Q: What does r²SCAN give for rhombohedral Mg₃Cd(CO₃)₄ (space group R32)?
A: The electron effective mass m_n* (density of states) is 1.0 m_e, the effective DOS N_c (T = 300 K) is 2.6e+19 cm^-3, the energy distance from the lowest conduction band to the next is 1.62 eV, the valence-band hole effective mass is 22 m_e, the hole density-of-states effective mass is 29 m_e and the valence-band effective DOS at 300 K is 3.9e+21 cm^-3.